{"compound": "rhombohedral AlFeMnMoV", "space_group": "R3m", "method": "PBEsol", "elastic stiffness c33 [GPa]": 420.8, "elastic stiffness c44 [GPa]": 118.3, "ν (Hill average)": 0.278, "longitudinal sound speed in the polycrystalline material [km/s]": 7.252, "transverse wave speed cT in a polycrystalline solid [km/s]": 4.019, "Debye temperature (elastic) [K]": 578.0}
{"compound": "trigonal Cl₆Cs₂Ta", "space_group": "P3̄m1", "method": "r2SCAN", "elastic stiffness c33 [GPa]": 24.47, "elastic stiffness c44 [GPa]": 5.44, "ν (Hill average)": 0.279, "longitudinal sound speed in the polycrystalline material [km/s]": 2.546, "transverse wave speed cT in a polycrystalline solid [km/s]": 1.410, "Debye temperature (elastic) [K]": 150.1}
{"compound": "tetragonal BaGePdSi₂", "space_group": "I4mm", "method": "PBEsol", "elastic stiffness c33 [GPa]": 135.6, "elastic stiffness c44 [GPa]": 56.96, "ν (Hill average)": 0.262, "longitudinal sound speed in the polycrystalline material [km/s]": 4.911, "transverse wave speed cT in a polycrystalline solid [km/s]": 2.790, "Debye temperature (elastic) [K]": 340.6}
{"compound": "hexagonal AuBiIn", "space_group": "P6₃mc", "method": "r2SCAN", "elastic stiffness c33 [GPa]": 67.23, "elastic stiffness c44 [GPa]": 3.73, "ν (Hill average)": 0.452, "longitudinal sound speed in the polycrystalline material [km/s]": 2.460, "transverse wave speed cT in a polycrystalline solid [km/s]": 0.729, "Debye temperature (elastic) [K]": 82.67}